According to HSE06 ΔSCF on r2SCAN+rVV10 geometries, a surface Zr atom (bonded to 6 O, and to Cl of the adsorbate; 1.6 Å below the adsorbate-free surface's top heavy atom; one of 2 alike) beside intact adsorbed HfCl4 on hydroxylated monoclinic ZrO2(-111), with 4.5 bridging OH per nm² (coverage 0.75 per nm²) (remark: its lab check passed, but had no case like this; its calibration, in a metal, may not carry over; a bond of the surface opens; less sure for a transition metal in a compound) has a core-level Zr 3d5/2 binding energy (from the vacuum level of the adsorbate-free surface, calibrated to one measured line) of 186.26 eV.